We ran PBEsol on HSE06 geometries on W(i) in 4H-SiC (4H polytype, charge +3, spin 1/2, about Cs symmetry, nucleus: Si with 4 C at 1.77 to 2.04 Å and 1 W at 2.33 Å, 2.33 Å from the atom with the most spin, mean of 2 alike) and found that its net spin on the atom (in its Voronoi cell) is 0.033 electrons.